Simulation summary

Within HSE06, Ge on Si's site next to Sn on Si's site in alpha-quartz SiO2 (P3221) (net spin 0 μB at charge 0 and 1 μB at charge -1) (remark: the same atoms are lower as another defect) is found to have a (0/-) acceptor level above the valence band of 6.08 eV and a (0/-) acceptor level below the conduction band of 1.74 eV.

The band of the antisymmetric C-H stretch of CH3 bonded to Al and Ru (one mode per cell) at the reacting site after the step AlMe3 → AlMe2* + Me* on Ru(0001)-(2×2)-O (hcp hollow, 1/4 ML) (1.0 nm² surface cell) was studied in PBEsol (remark: the product may have lower forms), where its average length of the bonds undergoing the stretching vibration equals 1.108 angstrom.

An ordered monolayer of the aminosilane C12H29NSi (O-H* + R-SiMe2(NMe2) → O-SiMe2R* + HNMe2, R = octyl) on Si(111), with one OH on each top Si atom (2.23 molecules per nm², 2 per cell) was studied in rev-vdW-DF2 (remark: this kind of calculation missed its lab check), where its adlayer thickness from the outermost atom of the uncoated surface to that of the adsorbates, disregarding hydrogen equals 7.8 angstrom.

A Zn atom (bonded to 3 O and 1 H; to 4 O without the defect; 1.92 Å from the defect) at an O vacancy holding one H (charge +1; as H on metal; the missing O was bonded to 1 Ga and 2 Zn; nearest metals Ga at 1.7 Å, Zn at 1.9 Å, Zn at 2.1 Å, Ga at 3.2 Å and Zn at 3.2 Å) in amorphous oxide of Ga and Zn in the atomic ratio 1:5 was studied in r²SCAN (remark: not checked against measurements; a learned potential made the glass; without the cell's charged background, about 0.2 eV higher per unit of positive charge; with the core hole its sign may differ), where its Zn 1s binding energy shift in the initial-state approximation, relative to the Zn mean in the pristine film equals 0.88 eV and its change in the atom's initial-state Zn 1s binding energy on introducing the defect equals 1.06 eV.

Within LAK on r2SCAN geometries, InSb (F-43m) with S replacing 1.56% of the Sb atoms (2.3×10²⁰ cm⁻³) (ordered neutral dopants, r2SCAN+rVV10 lattice parameters of the pristine host, spin-orbit coupling neglected) (remark: not checked against measurements; the sampled k-points may miss some valleys) is found to have an electron Fermi energy (E_F − E_c) with the donors replaced by host atoms and their electrons compensated by jellium of 0.762 eV.

Within r2SCAN+rVV10//rev-vdW-DF2, Cl elimination from adsorbed SiH2Cl2 to adsorbed SiH2Cl on Si-terminated IrSi(011) (lattice axes b < a < c) carrying 7.6 preadsorbed Si/nm² (supercell area of 1.57 nm²) (remark: the same calculation in rev-vdW-DF2 missed its lab check on clean surfaces' barriers; the surface itself rearranges) is found to have an E_a,rev (from separately adsorbed products) of 1.63 eV.

Within r²SCAN, Ga at the Mo/β-Si3N4 coincidence phase boundary, (110) plane of Mo against (0001) plane of β-Si3N4 (substituting for Mo 1.2 Å from the interface plane, one solute atom per 1.05 nm², matched at 15:2 surface cells, rotated by 19.5°, Si3N4 strained by 3.6% and 1.5%) (remark: not checked against measurements; an idealized interface, with no sites tried inside the Si3N4) is found to have an E_seg vs. substitutional solute in bulk Mo (E_seg < 0: segregation favored) of -0.55 eV.

Within G0W0@ωB97X-D3(BJ)//ωB97X-D3(BJ), gaseous PMe2(OtBu) (name: (tert-butoxy)dimethylphosphine) (remark: not checked against measurements) is found to have a vertical ionization energy from occupied level 16 (counted from the HOMO, degenerate levels as one) of 22.4 eV, a vertical ionization energy from occupied level 17 (counted from the HOMO, degenerate levels as one) of 23.4 eV, a vertical ionization energy from occupied level 18 (counted from the HOMO, degenerate levels as one) of 25.2 eV and a vertical ionization energy from occupied level 19 (counted from the HOMO, degenerate levels as one) of 31.0 eV.

An O atom (bonded to 1 In and 2 Zn at 1.92 to 2.05 Å) in a-InGaZnO (In:Ga:Zn = 1:1:4) (undefected host, quenched structure no. 6) was studied in LAK on r2SCAN geometries (remark: such values missed their lab check; a learned potential made the glass; the sign means little, as η is near 1), where its oxygen-17 quadrupolar coupling C_Q equals -4.35 MHz.

Within ωB97M(2) with measured sublimation enthalpies, the reaction Mo(PhMe)2(g) + 20 CH3CH(CH3)OH(g) → Mo(s) + 20 CH3C(CH3)O(g) + 14 CH4(g) (remark: the same calculation in ωB97M-V missed its lab check) is found to have a Δ_rH(298 K) of -1.41 eV.

Within HSE06 ΔSCF, an N atom (bonded to 4 Ga at 1.91 to 1.99 Å; 2.3 Å from the defect's centre; 1.6 Å into the GaN from the interface at the Ga face (0001) of GaN) at interstitial H (charge -1; 2.9 Å into the GaN from the interface at the Ga face (0001) of GaN) in a stack of fully strained Al0.25Ga0.75N on (0001) GaN (remark: atoms' shifts narrowly missed their lab check; one small model of the interface; the alloy is an ordered stand-in) is found to have a N 1s binding energy shift with respect to the same atom without the defect of -0.59 eV.

Within PBE0-D3(BJ)//ωB97X-D3(BJ), the gas-phase dissociative ionization e⁻ + Hf(MeCp)(NMe2)3 → Hf(MeCp)(NMe2)2 + NMe2⁺ (rearranged) + 2 e⁻ (remark: not checked against measurements) is found to have a 0 K thermochemical threshold energy of 9.62 eV.

Within G0W0@ωB97X-D3(BJ)//ωB97X-D3(BJ), gaseous GeMe3I (name: iodotrimethylgermane) (remark: not checked against measurements) is found to have a vertical ionization energy from occupied level 7 (counted from the HOMO, degenerate levels as one) of 20.6 eV, a vertical ionization energy from occupied level 8 (counted from the HOMO, degenerate levels as one) of 22.4 eV and a vertical ionization energy from occupied level 9 (counted from the HOMO, degenerate levels as one) of 23.3 eV.

SiH3 on Co/Si-terminated CoSi(100) with 0.6 iPr-dad nm⁻² preadsorbed (1.56 nm² cell, iPr-dad: 1,4-diisopropyl-1,4-diazabutadiene) was studied in r2SCAN+rVV10//rev-vdW-DF2 (remark: the same calculation in rev-vdW-DF2 missed its lab check on clean surfaces; the energy of spin polarization is rev-vdW-DF2's; the slab's lower magnetic state isn't used), where its formation energy with SiH4(g) and H2(g) as reference states equals -1.63 eV.

Within HSE06 on r2SCAN geometries, an O atom (bonded to 3 Ga; 2.70 Å from the defect) at an O vacancy (charge 0; the missing O was bonded to 1 In and 2 Ga; nearest metals In at 1.6 Å, Ga at 1.7 Å, Ga at 2.4 Å, Ga at 3.2 Å and Ga at 3.7 Å) in amorphous In-Ga oxide (In:Ga = 1:2) (remark: such values missed their lab check; a learned potential made the glass) is found to have an oxygen-17 quadrupolar coupling C_Q of 5.25 MHz.

Si–O bond scission in aqueous Si(OSiH3)3-OH, a molecular model of SiO2, by H2O with the aid of H2SO4 (microsolvated by 3 additional H2O, c(preassociated etchant) = 1 mol/L, associative path) was studied in ωB97M-V/C-PCM//B3LYP-D4 (remark: this method missed its lab check; the change with temperature is unreliable), where its log10(k_Eyring/s⁻¹) per bond at 80 °C with 1 mol/L pre-associated etchant equals 1.0 and its log10(k_Eyring/s⁻¹) per bond at 160 °C with 1 mol/L pre-associated etchant equals 1.5.

the aqueous cleavage of the Si-O bond of Si(OSiH3)3-OH (a cluster model of SiO2) by water (helped by NH4⁺) (associative attack at 1 molar etchant, with 3 more water molecules included explicitly) was studied in r2SCAN-D4/SMD//B3LYP-D4 (remark: this method missed its lab check), where its Gibbs free energy of the reactant complex relative to the separated reactants at 25 °C equals 22.5 kJ/mol, its G(TS1) − ΣG(isolated reactants) at 25 °C (Si–O bond formation and 2 H transfers) equals 75.5 kJ/mol, its free energy ΔG of the reaction intermediate referenced to infinitely separated reactants (adduct, 25 °C) equals 77.3 kJ/mol and its G_rel of the product complex (25 °C, reference: infinitely separated reactants) equals 21.3 kJ/mol.

Within LAK on r2SCAN geometries, an O atom (bonded to 4 Zn; 2.62 Å from the defect) at interstitial H (charge -1; as H on metal; nearest metals Zn at 1.7 Å, Zn at 1.8 Å, Zn at 2.3 Å, Zn at 2.4 Å and Zn at 2.7 Å) in amorphous oxide of Ga and Zn in the atomic ratio 1:1 (remark: such values missed their lab check; a learned potential made the glass; usually not the lowest form at this charge; includes a lasting rearrangement of the glass) is found to have an oxygen-17 quadrupolar coupling C_Q of -1.18 MHz.

interstitial H near the interface of amorphous La2O3 on amorphous SiO2 (5.5 Å into the amorphous La2O3 from interface 1, bonded to 1 La + 1 O at charge +2, bonded to 4 La at charge -1) was studied in HSE06 (remark: one site in one model; the glass itself may hold the carrier; includes a wider rearrangement of the stack; not converged with the cell's size; its depth differs with its charge; this method missed its lab check; includes rebonding), where its charge transition level above the a-La2O3 VBM for +2 → +1, at the fixed geometry of the initial charge state equals 2.87 eV, its E(q = +1, geometry of q = +2) − E(q = +1, relaxed geometry) equals 2.62 eV and its mass-weighted structural difference between the equilibrium geometries in charge states +2 and +1 equals 29.3 amu^½ Å.

Ti on Ga's site in zinc-blende GaSb (F-43m) (in its lowest form at each charge) was studied in DD-r2SCAN (remark: not checked against measurements), where its diagonal component of the isotropic elastic dipole tensor, P_11 = P_22 = P_33 (charge state -1, E_F at VBM, positive for lattice expansion) equals 3.1 eV.

gaseous Ir(NMe2)3 (name: tris(dimethylamido)iridium) was studied in G0W0@ωB97X-D3(BJ)//ωB97X-D3(BJ) (remark: not checked against measurements), where its vertical ionization energy from occupied level 13 (counted from the HOMO, degenerate levels as one) equals 22.5 eV and its vertical ionization energy from occupied level 14 (counted from the HOMO, degenerate levels as one) equals 27.1 eV.

Within PBE0-D3(BJ)/SMD//B3LYP-D4, the Ge–Si bond oxidation reaction between GeH2(OH)-SiH3 (cluster representation of SiGe) and the aqueous H2O2/NH3 system (1 mol dm⁻³ preassociated etchant, 3 further water molecules treated explicitly, oxidation in more than one elementary step) (remark: this method missed its lab check; ωB97M-V's barriers for Ge and SiGe are far above those from measured etch rates) is found to have an effective activation Gibbs energy at 25 °C (maximum rise above the lowest preceding minimum, reactants included) of 62.5 kJ/mol and a log10(k_Eyring/s⁻¹) per bond at 25 °C with 1 mol/L pre-associated etchant of 1.8.

Within B2GP-PLYP-D3(BJ)//ωB97X-D3(BJ), gaseous MoO3 (name: molybdenum trioxide) (remark: this method's mean absolute error is over its lab check's limit) is found to have an electron affinity (adiabatic) of 2.91 eV.

Within harmonic transition-state theory on r2SCAN+rVV10//rev-vdW-DF2, the reaction Hf(cyclo[CCHCHCHCH])CpCl* → Hf(cyclo[CCHCHCHCH])(Cp)* + Cl* on Hf/N-terminated HfN(100) (remark: the same calculation in rev-vdW-DF2 missed its lab check on barriers) is found to have a log10 k_fwd (s⁻¹) at 200 °C of 1.7, a log10 k_fwd (s⁻¹) at 300 °C of 3.5, a log10 k_fwd (s⁻¹) at 400 °C of 4.8 and a log10 of the reverse rate constant in s⁻¹ at 300 °C, per site at unit coverages of 4.8.